Au(O) Σ11 (113)/[1-10] symmetric tilt grain boundary, fcc Au host with O at the boundary, 1 solute atom per 0.71 nm²
functional: DFT (PBEsol)
remark: the same calculation in r2SCAN missed its lab check
min E_seg vs. interstitial solute in bulk Au (E_seg < 0: segregation favored): -0.46 eV